Simulation summary

LaYBiTe (R3m) by PET-MAD-S 1.6 (machine-learned potential) → K0 49 GPa
tetragonal NiAg2Zn5 (I4/mmm) by GGA-PBEsol → K0 124 GPa
Al3AsSb2 (P63mc) by PET-MAD-S 1.6 (machine-learned potential) → K0 56 GPa
Ca2CoTeO6 (P21/c) by GGA-PBEsol → K0 148 GPa
rhombohedral PbZnTe2 (R3m) by MACE-MPA-0+D3(BJ) (machine-learned potential) → K0 26 GPa
trigonal InGaSeTe (P3m1) by PET-MAD-S 1.6+D3(BJ) (machine-learned potential) → K0 31 GPa
cubic Fr2TlRhF6 (Fm-3m) by PET-MAD-S 1.6 (machine-learned potential) → K0 40 GPa
orthorhombic Ti2MoC3 (Pnma) by PET-OMat-S (machine-learned potential) → K0 272 GPa